DFT results

* Ga$_4$NPAs$_2$ (space group P-4m2, #115), Si$_{As}$ defect, 1 out of 8: r²SCAN calculated energy gap between occupied and unoccupied states 0.000 eV
* KLiRhF$_6$ (space group P312, #149): HSE calculated energy gap between occupied and unoccupied states 2.268 eV, largest single-site spin moment (m$_{max}$) 0.802 Bohr magnetons
* In$_3$Ga$_5$P$_2$As$_6$ (space group C2, #5), neutral Ga$_{In}$ defect (next to 3 As and 1 P), cell size N$_{atoms}$ = 32: OFR2 calculated energy gap between occupied and unoccupied states 0.194 eV
* Ga$_5$AlAsSb$_5$ (space group Pm, #6), Ge$_{Ga}$ defect (site 5 of 5), 1 out of 20: SCAN+rVV10 calculated energy gap between occupied and unoccupied states 0.000 eV
* SnGe$_3$Te$_4$ (space group Pm, #6), B$_{Ge}$ defect (site 2 of 3), 1 out of 12: HSE calculated energy gap between occupied and unoccupied states 0.131 eV, net spin magnetic moment per cell 1 Bohr magnetons, largest single-site spin moment (m$_{max}$) 0.343 Bohr magnetons
* InAl$_5$Sb$_6$ (space group Pm, #6), neutral Sb$_{Al}$ defect (site 5 of 5), cell size N$_{atoms}$ = 24: HSE calculated energy gap between occupied and unoccupied states 0.000 eV
* Rb$_2$ThAg$_2$Se$_4$ (space group C2/m, #12), Sb$_{Se}$ defect (4-fold site), 25% Sb doping: MS0 calculated energy gap between occupied and unoccupied states 0.000 eV
* Sr$_2$MnZnO$_2$S$_2$ (space group Cm, #8), Ga$_{Zn}$ defect, 1 out of 4: SOGGA calculated energy gap between occupied and unoccupied states 0.000 eV
* SrZnBiF (space group P4/nmm, #129), Se$_{Bi}$ defect, 1 out of 8: SOGGA calculated energy gap between occupied and unoccupied states 0.000 eV
* LiInPb$_2$O$_6$ (space group R3, #146), neutral V$_{Pb}$ defect (site 2 of 2), cell size N$_{atoms}$ = 30: GGA-PBEsol calculated energy gap between occupied and unoccupied states 0.000 eV
* BaSe3 (space group Cmcm), I substituting for Se (5-fold site), 1 in 24: GGA-PBEsol calculated energy gap between occupied and unoccupied states 0.000 eV
* RbTaP$_2$O$_8$ (space group C2/m, #12), neutral Ta$_{i}$ defect, cell size N$_{atoms}$ = 36: DD-r2SCANH calculated energy gap between occupied and unoccupied states 3.131 eV, net spin magnetic moment per cell 1 Bohr magnetons, largest single-site spin moment (m$_{max}$) 0.492 Bohr magnetons